Simulation summary

Fd-3m MgAl2O4(111) on C2/c Nb2O5(100)
functional: r²SCAN+rVV10 with HSE06 band edges
valence offset (film less substrate): -0.106 eV
conduction offset (film less substrate): 3.06 eV

monoclinic AlNbO₄(110) with a monoclinic SrBi₂O₄(100) overlayer
functional: r²SCAN+rVV10 with HSE06 band edges
valence offset (film less substrate): 0.541 eV
conduction offset (film less substrate): -1.04 eV

hexagonal GaN(101̄0) with a cubic GaP(110) overlayer, coincidence cell 2
functional: r²SCAN+rVV10 with HSE06 band edges
valence offset (film less substrate): 1.09 eV
conduction offset (film less substrate): 0.108 eV

cubic GaAs(110) with an orthorhombic SrH₂(100) overlayer
functional: r²SCAN+rVV10 with HSE06 band edges
valence offset (film less substrate): -2.08 eV
conduction offset (film less substrate): 0.825 eV